Simulation summary

| formula | space group | system | functional | remark | IP [eV] |
|---|---|---|---|---|---|
| Ag2PdF4 | - | (010) slab, film thickness ~9 Å, plane indexed on the ordered lattice | HSE06 | - | 7.16 |
| SrGeN2(001) slab | P21/c | film thickness 13.1 Å | optB88-vdW | - | 3.45 |
| CdZn2S3(10-10) slab | P31m | film thickness 17.5 Å | r²SCAN+D3(BJ)-ATM | - | 6.17 |
| Na4GaI5(100) slab | C2/m | film thickness 13.1 Å | vdW-DF2 | - | 5.18 |
| Sn2PtS4Se2 | - | neutral Se vacancy (next to 1 Pt and 2 Sn) in a sheet, 27-atom cell | LDA | doubtful | 5.90 |
| Rb5ClI4 | Immm | (010) surface, 10.8 Å film | r2SCAN | - | 5.72 |
| Pb4SnSSe4(11-20) slab | R3m | film thickness 8.5 Å | PBEsol | - | 4.54 |
| lithia(100) slab | P42/mnm | film thickness 10.7 Å | EV93 | - | 2.92 |
| Be3ZnO4(100) slab | I-42m | film thickness 8.0 Å | HSE06 | - | 7.60 |
| Tl6SePo2 | C2/m | (001) surface, 8.2 Å film | HSE06 | - | 4.28 |
| Cs2Zn2STe2(110) slab | C2/m | film thickness 8.2 Å | PBEsol+D3(BJ) | - | 3.88 |
| PbAt2 | R-3m | ultrathin sheet, 1L | r²SCAN+rVV10 | - | 6.11 |
| Mg2CdZnO4(100) slab | I-42m | film thickness 7.1 Å | HSE06 | - | 6.83 |
| Cs2Sb(110) slab | Pnma | film thickness 8.8 Å | PBEsol | - | 1.53 |
| CsLaTe2 | R3m | (11-20) surface, 4.7 Å film | SG4 | - | 4.70 |
| Y2S2Se(100) slab | Immm | film thickness 12.0 Å | PBEsol | - | 4.85 |